Cd-doped wurtzite ZnO with Cd on 33.3% of cation sites, fully relaxed Zn32Cd16O48 supercell, one special quasi-random structure by PBEsol (remark: not checked against measurements) → unit-cell dimension a 3.350 Å, c-axis lattice constant 5.369 Å
clean (110) facet of Mo, reaction Mo(NMe2)4 → Mo(NMe2)3* + NMe2* (Mo(NMe2)4 = tetrakis(dimethylamido)molybdenum) at a full inhibitor layer of acetic acid (bound by AcOH → C2H3O* + O* + ½ H2; 3.9 per nm²), surface cell area 1.54 nm², p = 10 Pa by transition-state theory on r2SCAN+rVV10 (remark: not checked against measurements; from a constrained structure, not a true saddle; the adsorbed precursor is ionized, so this holds only at about one per cell; the inhibitors move aside, over an unknown barrier; the top may be a constrained point on the way into the layer; with estimated vibrations) → lg(A/s⁻¹) for the forward reaction of the adsorbed reactant, T = 250 °C 9.8, log10 of the forward rate constant from the adsorbed state (s⁻¹) at 250 °C -5.9
gas-phase reaction MoCl4 + NH3 → MoCl3(NH2) + HCl by transition-state theory on r2SCAN-D4//PBE0-D3(BJ) (remark: not checked against measurements; the saddle lies below the separated products; the barrier from the reactants' complex may be much higher) → log10(k_obs/s⁻¹) under pseudo-first-order conditions, 100 Pa co-reactant, 200 °C -2.4, log10(k_obs/s⁻¹) under pseudo-first-order conditions, 100 Pa co-reactant, 300 °C -1.3, log10(k_obs/s⁻¹) under pseudo-first-order conditions, 100 Pa co-reactant, 400 °C -0.6
diamond cubic elemental silicon, substitutional Co impurity, charge -1, spin 1, about Cs symmetry, nucleus: Si with 1 Co at 2.31 Å and 3 Si at 2.33 to 2.38 Å, 2.31 Å from the atom with the most spin, mean of 2 alike by r2SCAN on HSE06 geometries (remark: the isotropic part lacks core polarization) → A_iso(²⁹Si) 1.36 MHz, A_dip(²⁹Si) (A∥ = A_iso + 2A_dip) -1.74 MHz
In_Te defect in a free-standing 2H-MoTe2 monolayer by r2SCAN+rVV10 (remark: a lower bound, as the guest's own compounds aren't counted; not checked against measurements) → neutral-state formation energy at Mo-rich chemical potentials, with solid indium as the In source 2.05 eV, neutral-state formation energy at Te-rich chemical potentials, with solid indium as the In source 2.38 eV
O/Cu(100) with 15.8 O atoms nm⁻² adsorbed on the originally clean surface, removal of one surface atom as Cu(g), periodic surface cell, 1.01 nm² in area by RPBE//r2SCAN+rVV10 (remark: not checked against measurements; a rebuilt layer, which a real surface needn't reach; an upper bound; r2SCAN+rVV10's magnetism here may be an artefact) → ΔE_rem (minimum over sites found, any ligands supplied by the surface) 3.55 eV
an adlayer of CH3 on Si-terminated HfSi(210) (axes b < c < a), 1.07 nm² cell by RPBE//rev-vdW-DF2 (remark: not checked against measurements) → E_ads per adsorbate at 0.9 nm⁻² (average, negative = bound) -1.33 eV, E_ads per adsorbate at 1.9 nm⁻² (average, negative = bound) -1.51 eV, E_ads per adsorbate at 3.7 nm⁻² (average, negative = bound) -1.50 eV, E_ads per adsorbate at 5.6 nm⁻² (average, negative = bound) -1.40 eV, E_ads per adsorbate at 7.5 nm⁻² (average, negative = bound) -1.27 eV, E_ads per adsorbate at 9.4 nm⁻² (average, negative = bound) -1.11 eV
gas-phase reaction Ba(Me-amd)2 → Ba(Me-amd) + Me-amd, Me-amd: N,N'-dimethylacetamidinato by a collision-limit estimate on ωB97M(2)//PBE0-D3(BJ) (remark: not checked against measurements) → log10 of the upper-bound first-order rate constant (s⁻¹) in the high-pressure limit at 200 °C -21.8, log10 of the upper-bound first-order rate constant (s⁻¹) in the high-pressure limit at 300 °C -14.6, log10 of the upper-bound first-order rate constant (s⁻¹) in the high-pressure limit at 400 °C -9.5